PBE run on Re2S3Se, 2D form finished: density of states within about 0.2 eV of the Fermi level = 0.251 states/eV per atom
PBE run on CoRuNi2Ge4 (space group Pm) finished: calculated band gap = 0.00 eV
SevenNet-0 (machine-learned potential) run on Fe2CuNi5 (space group Pmmm) finished: bulk modulus = 166 GPa
optB88-vdW run on Ti4VC5 (space group R-3m) finished: density of states within about 0.2 eV of the Fermi level = 0.249 states/eV per atom
PET-OMat-S (machine-learned potential) run on Ga4Al4N7As (space group Pm), +1.6% uniaxial strain along [100] finished: volume = 12.5 Å³/atom
PBEsol run on yttrium orthoaluminate (space group R-3c) finished: calculated smallest direct gap = 5.082 eV
MACE-MPA-0 (machine-learned potential) run on GaYN2 (space group P3m1) finished: lowest optical phonon at the zone centre (negative if imaginary) = 122.3 cm⁻¹
PBE run on antiperovskite tetracobalt nitride finished: density of states within about 0.2 eV of the Fermi level = 1.351 states/eV per atom, spin polarisation near the Fermi level = -80.83 %, shear modulus (Hill average) = 96.53 GPa, Young's modulus (Hill average) = 253.1 GPa, elastic constant C11 = 398.2 GPa, elastic constant C12 = 135.4 GPa
BLYP run on Ba2ZrTiO6 (space group P4/mmm), started as Pmm2 finished: formation energy = -3.51 eV/atom
r2SCAN run on AuFeOS (space group R3m) finished: largest spin moment on one atom = 1.977 μB
PBE+U run on K2CuMn3F12 (space group R-3m) finished: largest spin moment on one atom = 4.150 μB
PBE run on In2BAsBi2 (space group P3m1), at 2 GPa finished: density of states within about 0.2 eV of the Fermi level = 0.183 states/eV per atom
PBE run on ZnGaS2Cl (space group P2/m) finished: calculated band gap = 0.81 eV
revTPSS run on Ag6Cr2O8BrCl (space group P4mm) finished: mean electron effective mass = 2.03 m_e
PBEsol run on ZrSi2O6 (space group C222) finished: longest distance from O to its first shell of neighbours = 1.625 Å
SevenNet-0 (machine-learned potential) run on Ti5NbN6 (space group P-3m1) finished: volume = 9.9 Å³/atom
vdW-DF-C09 run on h-boron nitride, -3% uniaxial strain along [1-100], other dimensions held finished: energy relative to the unstrained cell = 23.73 meV/atom, uniaxial stress, positive in tension = -29.99 GPa
r2SCAN run on Sc2InAl3Mg3O12 (space group Cm), +1.5% biaxial strain in the (001) plane, other dimensions held finished: mean electron effective mass = 0.42 m_e
HSE06@PBE run on rutile tin dioxide (space group P4_2/mnm) finished: calculated band gap = 2.35 eV; vs experiment: band gap = 3.5 eV (n-type electrode)
PET-OMat-S (machine-learned potential) run on yttrium nickel borocarbide (space group I4/mmm), -2% biaxial strain in the (001) plane finished: energy relative to the unstrained cell = 8.019 meV/atom, mean in-plane stress, positive in tension = -6.312 GPa
PBEsol run on TiGeSiO6 (space group P2), -1% biaxial strain in the (001) plane finished: volume = 16.6 Å³/atom
PBEsol run on Hf3Ti3N4 (space group R32) finished: density of states within about 0.2 eV of the Fermi level = 0.405 states/eV per atom
GFN1-xTB (tight binding) run on Ge7Si3 (space group R3m), -3% biaxial strain in the (0001) plane finished: calculated band gap = 0.00 eV
PBE run on Rb2ScAgBr6 (space group Fm-3m), +1.5% biaxial strain in the (111) plane finished: energy relative to the unstrained cell = 1.444 meV/atom, mean in-plane stress, positive in tension = 0.441 GPa